Task: estimate the rev-vdW-DF2//r2SCAN+rVV10 result for a neutral Si atom on Ga's site in H-covered GaP(001)-2×2 (one H on each dimer, 1.18 nm² cell) (remark: r2SCAN+rVV10 missed its lab check).
Answer: segregation energy from the tenth atomic layer to the second atomic layer (negative if favourable) -0.35 eV, segregation energy from the tenth atomic layer to the fourth atomic layer (negative if favourable) -0.36 eV, segregation energy from the tenth atomic layer to the sixth atomic layer (negative if favourable) -0.07 eV and segregation energy from the tenth atomic layer to the eighth atomic layer (negative if favourable) -0.08 eV